DFT results

At the rev-vdW-DF2//r²SCAN+rVV10 level, the reaction O-SiMe(OMe)2* + H2O → O-SiMe(OH)(OMe)* + MeOH (co-reactant's ligand exchange; following O-H* + SiMe(OMe)3 → O-SiMe(OMe)2* + MeOH; the grafted Si is bonded to one O of the surface) on α-cristobalite SiO₂(101) at a hydroxyl coverage of 4.9 nm⁻² (one OH per silanol Si) (1.63 nm² surface cell) (remark: not checked against measurements) shows a reactant adsorption energy (negative if bound) of -0.69 eV, a ΔE_rxn (separated reactants → separated products) of 0.10 eV, an overall reaction energy at the most favourable site found (isolated reactants → isolated products) of -0.02 eV, a net energy change for adsorption plus surface reaction, starting from separated reactants and excluding product desorption of -0.70 eV and a desorption energy of the gas-phase product of 0.81 eV.
According to HSE06-D3(BJ)//r²SCAN+rVV10, the ligand transfer F* + Hacac → acac* + HF, which hands acac to a top Al atom (originally bonded to 5 F) on α-AlF₃(01-12) at its fivefold-coordinated site (surface unit cell of 1.92 nm²) (remark: not checked against measurements) has an adsorption energy before reaction (negative if bound) of -2.22 eV and a ΔE_rxn (separated reactants → separated products) of -1.21 eV.
At the r²SCAN+rVV10 level, the reaction O-H* + TiCp(NMe2)3 → O-Ti(NMe2)3* + CpH (first ligand exchange) on hydroxylated anatase TiO₂(001) with 4.7×10¹⁴ cm⁻² terminal OH groups (surface cell area 1.28 nm²) (remark: not checked against measurements; charge probably enters the slab's conduction band, so it's sensitive to the k-mesh and method) shows an adsorption energy before reaction (negative if bound) of -0.77 eV.
At the RPBE//r²SCAN+rVV10 level, the etch step (*Si)GeI3 + H2O(g) → *SiH + GeI3(OH)(g) (H2O breaking the last Ge-Si back bond) on H-terminated Si(111) (one H per surface Si atom) (1.15 nm² supercell) (remark: not checked against measurements) shows a reactant adsorption energy (negative if bound) of 0.03 eV, a ΔE (separated reactants → separated products) of -0.24 eV, an energy of reaction from infinitely separated reactants to surface-bound products prior to desorption of -0.03 eV and a desorption energy of the gas-phase product of -0.21 eV.
At the r²SCAN+rVV10 level, the ligand transfer F* + AlH(CH3)2 → H* + AlF(CH3)2, which hands H to a top Al atom (originally bonded to 2 O and 2 F) on (0001) surface of fluorinated α-Al₂O₃, 10.2 F atoms/nm² (surface unit cell of 1.37 nm²) (remark: not checked against measurements; the starting site has a lower form) shows an adsorption energy before reaction (negative if bound) of -1.83 eV, a ΔE_rxn (separated reactants → separated products) of -0.23 eV, an energy change from the separated reactants to the products as adsorbed, desorption not included of -2.21 eV and a product desorption energy of 1.98 eV.
According to RPBE//r²SCAN+rVV10, the reaction O-H* + Ti(NMe2)4 → O-Ti(NMe2)3* + HNMe2 (first ligand exchange) on hydroxylated hexagonal La₂O₃(0001) with a surface OH concentration of 10.0 × 10¹⁴ cm⁻² (surface cell area 1.20 nm²) (remark: not checked against measurements) has an adsorption energy before reaction (negative if bound) of 1.08 eV, a ΔE_rxn from the separated reactants to the separated products of 0.00 eV, a reaction energy from separated reactants to separated products, best site found of -0.31 eV, an E_rxn with the gaseous product still adsorbed, relative to the separated reactants of 0.98 eV and a desorption energy of the gaseous product of -0.98 eV.
According to HSE06-D3(BJ)//r²SCAN+rVV10 with a ωB97M-V cluster correction, the etch step (*Ge)2(*GeH)Ge(NH2) + HCl(g) → (*Ge)2GeCl(NH2) + *GeH2 (HCl breaking the Ge-Ge dimer bond) on Ge(100)-(2×1), with one H on each dimer atom (1.28 nm² cell) (remark: not checked against measurements; a proton is already shared or passed in the adsorbed state) has a reactant adsorption energy (negative if bound) of -0.92 eV.
According to rev-vdW-DF2//r²SCAN+rVV10, the reaction OH* + EtOH → OEt* + H2O (surface group's replacement) on hydroxylated monoclinic HfO2(-111), with 2.3 terminal OH and 2.3 bridging OH per nm² (1.31 nm² cell) (remark: not checked against measurements) has a reactant adsorption energy (negative if bound) of -1.35 eV, a ΔE_rxn (separated reactants → separated products) of -0.05 eV, an overall reaction energy at the most favourable site found (isolated reactants → isolated products) of -0.16 eV, a net energy change for adsorption plus surface reaction, starting from separated reactants and excluding product desorption of -1.06 eV and a desorption energy of the gas-phase product of 1.00 eV.
According to HSE06-D3(BJ)//r²SCAN+rVV10, the etch step *GaF + F2(g) → *GaF-F + F (on 1 As), where F is shared with Ga (F2 splitting its F-F bond; once the site has reacted with 1 F2) on clean GaAs(110) (1.35 nm² supercell) (remark: not checked against measurements) has a reactant adsorption energy (negative if bound) of -0.06 eV and a relative energy of the product (separated reactants = 0) of -5.20 eV.
At the RPBE//r²SCAN+rVV10 level, the etch step CF4(g) → CF2 (on 1 N) + 2 F (each on 1 Si), with the surface's Si-N formed (CF4 breaking its C-F bond) on bare β-Si3N4(0001) (1.50 nm² cell) (remark: not checked against measurements; the surface is metastable, as it has a lower form) shows an adsorption energy before reaction (negative if bound) of 0.32 eV and an energy of reaction, separated reactants to product of -3.72 eV.
According to HSE06-D3(BJ)//r²SCAN+rVV10, the ligand transfer F* + Ga(CH3)3 → CH3* + GaF(CH3)2, which hands CH3 to a top Zr atom (originally bonded to 5 F and 3 O) on surface-fluorinated monoclinic ZrO₂(-111) (F coverage: 18.0 atoms/nm²) (surface unit cell of 1.33 nm²) (remark: not checked against measurements; the starting site has a lower form; the surface is metastable, as it has a lower form) has an adsorption energy before reaction (negative if bound) of -0.63 eV, a ΔE_rxn (separated reactants → separated products) of 0.89 eV, an energy change from the separated reactants to the products as adsorbed, desorption not included of -0.60 eV and a product desorption energy of 1.49 eV.
At the ωB97M-V//r²SCAN+rVV10 level, the reaction AsH3(g) → AsH2* + H* (dissociative adsorption; AsH2 goes to the Ga atom and H to the Sb atom) at two bonded surface atoms (bare Ga and bare Sb) on clean (110)-oriented GaSb surface (surface cell area 1.58 nm²) (remark: not checked against measurements) shows an adsorption energy before reaction (negative if bound) of -0.66 eV and a product energy referenced to the separated reactants of -0.26 eV.
According to rev-vdW-DF2//r²SCAN+rVV10, the reaction Si2H6 → SiH3* + SiH3* (dissociative adsorption) on clean Co(0001) (surface cell area 0.84 nm²) (remark: not checked against measurements) has an adsorption energy before reaction (negative if bound) of -3.45 eV and a product energy referenced to the separated reactants of -3.22 eV.
According to HSE06-D3(BJ)//r²SCAN+rVV10, the reaction AsH3(g) → AsH2* + H* (dissociative adsorption; AsH2 goes to the Ga atom and H to the P atom) at two bonded surface atoms (bare Ga and bare P) on clean GaAs(110) (1.35 nm² cell) (remark: not checked against measurements) has an adsorption energy before reaction (negative if bound) of -0.85 eV, a product energy referenced to the separated reactants of 0.09 eV and an energy of the product at the best site found, relative to the separated reactants of -1.29 eV.
According to HSE06-D3(BJ)//r²SCAN+rVV10, the ligand transfer F* + GaCl3 → Cl* + GaFCl2, which hands Cl to a top In atom (originally bonded to 3 O and 3 F) on fluorinated bixbyite In2O3(111), with 3.4 F per nm² (1.78 nm² cell) (remark: not checked against measurements; the reagent may bind far more strongly at the surface's O) has an adsorption energy before reaction (negative if bound) of -2.28 eV.
At the RPBE//r²SCAN+rVV10 level, the etch step (*Ge)(*Si)GeF2 + HF(g) → (*Ge)GeF3 + *SiH (HF breaking the Ge-Si back bond; once the site has reacted with 1 F2) on Si0.5Ge0.5(100)-(2×1), with one F on each dimer atom (at the Ge that starts bonded to F at 1.72, F at 1.78, Si at 2.40 and Ge at 2.43 Å, whose 2.40 Å bond breaks, 1.22 nm² cell) (remark: not checked against measurements; one random arrangement of the alloy) shows a reactant adsorption energy (negative if bound) of -0.03 eV and a relative energy of the product (separated reactants = 0) of 0.14 eV.
At the rev-vdW-DF2//r²SCAN+rVV10 level, the reaction CBr4(g) → CBr3* + Br* (dissociative adsorption; CBr3 goes to the P atom and Br to the In atom) at two bonded surface atoms (bare In and bare P) on clean InP(110) (1.47 nm² cell) (remark: not checked against measurements) shows an adsorption energy before reaction (negative if bound) of -0.66 eV and a product energy referenced to the separated reactants of -2.42 eV.
At the r²SCAN+rVV10 level, the etch step NF3(g) → F (on 1 In) + NF2 (on 1 As) (NF3 breaking its N-F bond) on clean In₀.₅Ga₀.₅As(110) (1.46 nm² supercell) (remark: not checked against measurements; the alloy is an ordered stand-in) shows a reactant adsorption energy (negative if bound) of -0.24 eV and a relative energy of the product (separated reactants = 0) of -1.84 eV.
At the rev-vdW-DF2//r²SCAN+rVV10 level, the reaction GaCl3(g) → GaCl2* + Cl* (dissociative adsorption; GaCl2 goes to the In atom and Cl to the N atom) at two bonded surface atoms (bare In and bare N) on clean (11-20)-oriented InN surface (surface cell area 1.40 nm²) (remark: not checked against measurements) shows an adsorption energy before reaction (negative if bound) of -3.11 eV.